Task: estimate the rev-vdW-DF2//r²SCAN+rVV10 result for the ligand transfer O* + COF2 → O-COF* + F*, which hands F to a top Si atom (originally bonded to 4 O) on amorphous SiO2 with 1.4 free OH per nm² (1.45 nm² cell) (remark: not checked against measurements; one patch of a glass that a learned potential made; the site is in a strained three-membered ring; the surface is metastable, as it has a lower form).
Answer: E_ads of the reactant prior to reaction (more negative = stronger binding) -0.30 eV and reaction energy from the separated reactants to the product -1.98 eV